Sn2WMoS8 [P3m1, No. 156]
functional: MACE-MPA-0+D3(BJ) (machine-learned potential)
remark: without LO-TO splitting
top optical phonon: 427 cm⁻¹

Ti3GaC [Pm-3m, No. 221], -3% biaxial strain in the (001) plane
functional: HSE06
volume: 13.4 Å³ per atom

ScB2YN4 [Pmm2]
functional: HSE06
density: 4.267 g/cm³
mean distance to the nearest neighbour: 1.798 Å
lattice constant a: 2.980 Å
lattice constant b: 5.997 Å
lattice constant c: 4.605 Å
mean distance from the B site to its 4 nearest neighbours: 1.709 Å

Sr2FeCrSe6 [Fm-3m, No. 225]
functional: AM05
volume: 23.2 Å³ per atom

CuCoSnSe4 [Imma, No. 74]
functional: PET-OMAD-S (machine-learned potential)
volume: 20.3 Å³ per atom

Cu2SnSb [P-6m2]
functional: PBEsol
calculated band gap: 0.00 eV

CaPd4O8 [R-3m, No. 166], -3% biaxial strain in the (0001) plane
functional: r²SCAN+rVV10
remark: doubtful: the average over energy may be far from the value at the Fermi level itself, and can even change the other way
density of states within about 0.4 eV of the Fermi level: 0.791 states/eV per atom

CaTiIrAl [P-42m, No. 111]
functional: PBEsol
calculated band gap: 0.00 eV